DFT results

InGaNAs [P3m1], (11-20) surface, 5.6 Å film by r2SCAN -> surface energy per unit area 0.7 J/m^2
Ga2AlNP2 [P3m1], (11-20) surface, 7.3 Å film by PBEsol -> surface energy per unit area 0.6 J/m^2
B11 TiCu(101) slab, 16.6 Å thick by PBEsol (remark: doubtful: it includes the strain energy of another functional's geometry) -> surface energy per unit area 2.4 J/m^2
CuSn3O4, sheet by PBEsol (remark: doubtful) -> E_vac − E_F 4.6 eV